According to PBE+D3(BJ), CuAu-ordered Ga2AsSb in P-4m2, no. 115 (+4.5% axial strain along [001] at fixed cross-section) has an energy relative to the unstrained structure of 14.47 meV/atom and a uniaxial stress (tension positive) of 3.869 GPa.
According to EAM (force field), tetragonal FePt2Ni in P4/mmm, no. 123 (+2.4% strain applied along the [001] axis) has an energy relative to the unstrained structure of 1.308 meV/atom and a uniaxial stress (tension positive) of 1.482 GPa.
At the GFN1-xTB (tight binding) level, trigonal TiSi7C8 in P3m1, no. 156 (biaxial ε∥ = -3%, (0001) plane) shows an energy relative to the unstrained structure of 30.87 meV/atom and an average in-plane stress (tensile positive) of -15.19 GPa.
At the PET-MAD-S 1.6 (machine-learned potential) level, orthorhombic dicobalt carbide in Pnnm, no. 58 (strained +3% in shear between [001] and [010]) shows an energy relative to the unstrained structure of 2.418 meV/atom and a shearing stress of 2.907 GPa.
At the PET-OMat-S (machine-learned potential) level, orthorhombic CoWP in Pnma, no. 62 (biaxial ε∥ = -1.2%, (001) plane) shows an energy relative to the unstrained structure of 4.555 meV/atom and an average in-plane stress (tensile positive) of -4.984 GPa.
According to Stillinger-Weber (force field), trigonal Zn2SeTe in P3m1, no. 156 (biaxial ε∥ = -2%, (10-10) plane) has an energy relative to the unstrained structure of 8.658 meV/atom and an average in-plane stress (tensile positive) of -2.800 GPa.
According to GGA-PBE, monoclinic GeSi5 in C2/m, no. 12 (-1% strain applied along the [001] axis) has an energy relative to the unstrained structure of 1.271 meV/atom and a uniaxial stress (tension positive) of -1.954 GPa.
According to PET-MAD-S 1.6 (machine-learned potential), tetragonal TiTaRu2 in P4/mmm, no. 123 (biaxial ε∥ = +0.5%, (001) plane) has an energy relative to the unstrained structure of 0.575 meV/atom and an average in-plane stress (tensile positive) of 1.218 GPa.
According to r²SCAN, rhombohedral Pb2TeS in R-3m, no. 166 (under biaxial strain of +3% in the (0001) plane, other dimensions fixed) has an energy relative to the unstrained structure of 17.66 meV/atom and an average in-plane stress (tensile positive) of 2.936 GPa.
According to PET-OMat-S+D3(BJ) (machine-learned potential), tetragonal Ba2ZrTiO6 in P4/mmm, no. 123 (-1.5% strain applied along the [001] axis) has an energy relative to the unstrained structure of 2.661 meV/atom and a uniaxial stress (tension positive) of -4.169 GPa.
According to PET-OMAD-S (machine-learned potential), AlN in F-43m (+0.8% biaxial strain in the (110) plane) has an energy relative to the unstrained structure of 1.724 meV/atom and an average in-plane stress (tensile positive) of 3.321 GPa.
At the MACE-MPA-0 (machine-learned potential) level, RbKAs2F12 in P-1 (+1.6% biaxial strain in the (001) plane, other dimensions held) shows an energy relative to the unstrained structure of 0.730 meV/atom and an average in-plane stress (tensile positive) of 0.437 GPa.
According to MACE-MPA-0 (machine-learned potential), a two-dimensional crystal of HAlO2 (ΔL/L0 = +2.4% along the in-plane direction orthogonal to a shortest lattice vector, other dimensions clamped) has an energy relative to the unstrained structure of 3.449 meV/atom and an in-plane uniaxial stress (+ tensile, − compressive) of 3.308 N/m.
At the SevenNet-0 (machine-learned potential) level, orthorhombic InGaSb2 in C222, no. 21 (strained +3% in shear between [010] and [100]) shows an energy relative to the unstrained structure of 0.045 meV/atom and a shearing stress of 0.030 GPa.
According to CHGNet 0.3.0 (machine-learned potential), orthorhombic CrFePtPd in Pmm2, no. 25 (strained +2.25% in shear between [001] and [010]) has an energy relative to the unstrained structure of 0.774 meV/atom and a shearing stress of 0.840 GPa.
At the PET-OMAD-S (machine-learned potential) level, NaAlTe2 in I4/mcm (+3% uniaxial strain along [100]) shows an energy relative to the unstrained structure of 0.527 meV/atom and a uniaxial stress (tension positive) of 0.191 GPa.
At the SevenNet-0 (machine-learned potential) level, orthorhombic WTiO4 in Cmmm, no. 65 (biaxial ε∥ = -4.5%, (100) plane) (remark: doubtful: it relaxed to a cell whose proportions differ from the given one's by over 8%) shows an energy relative to the unstrained structure of 73.48 meV/atom and an average in-plane stress (tensile positive) of -25.74 GPa.
According to rev-vdW-DF2, Nb2WMoS8 in P-6m2 (-0.5% uniaxial strain along [11-20]) has an energy relative to the unstrained structure of 0.318 meV/atom and a uniaxial stress (tension positive) of -0.917 GPa.
According to PET-OMat-S (machine-learned potential), BaPbZr2O6 in Amm2 (+2.4% biaxial strain in the (001) plane) has an energy relative to the unstrained structure of 13.98 meV/atom and an average in-plane stress (tensile positive) of 6.091 GPa.
According to GGA-PBEsol, trigonal InAlSb2 in P3m1, no. 156 (biaxial ε∥ = -0.5%, (0001) plane) has an energy relative to the unstrained structure of 0.515 meV/atom and an average in-plane stress (tensile positive) of -0.529 GPa.
At the Tersoff (force field) level, cubic GeSi7 in P-43m, no. 215 (+2% axial strain along [111] at fixed cross-section) shows an energy relative to the unstrained structure of 4.637 meV/atom and a uniaxial stress (tension positive) of 3.608 GPa.
According to MACE-MPA-0 (machine-learned potential), orthorhombic Sn2Si3 in Imm2, no. 44 (biaxial ε∥ = -0.5%, (100) plane) has an energy relative to the unstrained structure of 0.457 meV/atom and an average in-plane stress (tensile positive) of -0.560 GPa.
According to GGA-PBEsol, GaAl3N4 in Cm (-2.25% biaxial strain in the (001) plane) (remark: doubtful) has an energy relative to the unstrained structure of 13.67 meV/atom.
According to PBE+D3(BJ), cubic Al3InP4 in P-43m, no. 215 (+1% strain applied along the [001] axis) has an energy relative to the unstrained structure of 0.522 meV/atom and a uniaxial stress (tension positive) of 0.776 GPa.